Simulation summary

Within HSE06-D3(BJ)//r²SCAN+rVV10, the reaction Sn(CF3COO)2* + 2 F* → Sn vacancy + SnF2(CF3COO)2(g) at a top Sn atom (originally bonded to 6 F) on SnF4(001) (1.65 nm² surface cell) (remark: not checked against measurements; a state may be metastable) is found to have an energy cost of releasing the etch product from the surface into the gas phase of 3.08 eV. F bound to a monovacancy in hexagonal Os (P63/mmc, #194) was studied in PBEsol on rescaled r²SCAN geometries (remark: not checked against measurements), where its log10 of the vacancy concentration per host atom required to trap 50% of the F at 100 °C equals -76.1, its log10 of the vacancy concentration per host atom required to trap 50% of the F at 400 °C equals -42.5 and its log10 of the vacancy concentration per host atom required to trap 50% of the F at 800 °C equals -26.9. Within DD-PBE0 on HSE06 geometries, a Zn-on-In substitution paired with a Hf-on-In substitution (Zn_In–Hf_In) in bixbyite In2O3 (charge +1, spin 1/2, on the In site with 6 O at a mean 2.19 Å and the In site with 6 O at a mean 2.19 Å, about C1 symmetry, nucleus: In with 6 O at 2.16 to 2.24 Å, 2.24 Å from the atom with the most spin) (remark: a lower, rearranged state exists) is found to have an indium-115 quadrupole coupling constant eQV_zz/h of 156 MHz and a Voronoi spin population of the atom of -0.004 electrons. A C atom (in CH3; bonded to 3 H, and to Si of the surface) of reacted InMe3 (split into C2H7InO (with OH from the slab, with no bond to the surface) and CH3 (on Si)) on Si(111) with a full monolayer of OH in on-top sites (surface coverage 0.87 nm⁻²) was studied in r²SCAN ΔSCF on r²SCAN+rVV10 geometries (remark: not checked against measurements; an idealized termination; other products may be lower), where its C 1s binding energy shift with respect to C bound to 3 H and one In in gaseous trimethylindium equals -0.89 eV, its C 1s ΔE_i, initial-state part, relative to C bonded to 3 H and In in gaseous TMIn equals 0.65 eV and its relaxation contribution to the C 1s BE shift relative to C bonded to 3 H and In in the free InMe3 molecule equals -1.54 eV. Ag on Dy's site in Dy2O3 (Ia-3) (on the 8a site with 6 O neighbours at a mean 2.28 Å) was studied in HSE06, where its luminescence band width at 300 K for capture of an electron by the defect with charge -1 equals 0.70 eV. Within PBEsol on HSE06 geometries, a single vacancy paired with a substitutional Al impurity (v_C–Al_C) in cubic C (Fd-3m, #227) (charge -2, spin 1/2, about C2h symmetry, nucleus: C with 3 C at 1.51 to 1.53 Å and 1 Al at 2.00 Å, 2.72 Å from the atom with the most spin, mean of 2 alike) (remark: not a gapped ground state in this method) is found to have a ¹³C isotropic hyperfine parameter a_iso of 12.3 MHz, a dipolar ¹³C hyperfine coupling constant T (A∥ = a_iso + 2T) of -2.05 MHz and a Voronoi spin population of the atom of 0.036 electrons. The reaction O-H* + O-GeMe3* → (O)2GeMe2* + CH4 (later ligand exchange; following O-H* + GeMe4 → O-GeMe3* + CH4; the grafted Ge is bonded to one O of the surface) on amorphous SiO2 with 4.1 OH per nm² (1.45 nm² cell) was studied in r²SCAN+rVV10 (remark: not checked against measurements; one patch of a glass that a learned potential made), where its ΔE_rxn (to separated products) equals -0.22 eV, its E_adsorbed products − E_reactants, before desorption equals -0.35 eV and its gaseous product desorption energy equals 0.12 eV. Within ωB97M-V//ωB97X-D3(BJ), the gas-phase reaction MoCl4 + PH3 → Mo(PH2)Cl3 + HCl is found to have an Eckart tunneling correction factor for the highest transition state at 100 °C of 2, an Eckart tunneling correction factor for the highest transition state at 200 °C of 1.5, an Eckart tunneling correction factor for the highest transition state at 300 °C of 1.3 and an Eckart tunneling correction factor for the highest transition state at 400 °C of 1.2.